formula & space group & system & theory & remark & surface energy [J/m²] \\
\hline
orthorhombic MoNi$_3$ & Pmmn & (001) slab, film 8.8 angstroms in thickness & AM05 & doubtful: it includes the strain energy of another functional's geometry & 3.30 \\